Simulation summary

low-density a-InGaZnO4 model with ρ = 4.75 g·cm⁻³, O atom (bonded to 1 In, 1 Ga and 1 Zn; 2.89 Å from the defect) at an O vacancy holding one H (charge -1; as H on metal; the missing O was bonded to 2 In and 1 Ga; nearest metals Ga at 1.8 Å, In at 2.2 Å, Zn at 2.7 Å, Ga at 3.0 Å and In at 3.2 Å)
functional: r2SCAN
remark: such values missed their lab check; a learned potential made the glass; it may ionize in a larger cell; metals trap two of the electrons, and in HSE06 such forms are almost never as stable as charge +1
electric quadrupole coupling constant C_Q of the O-17 nucleus: -3.34 MHz
quadrupole asymmetry parameter η: 0.81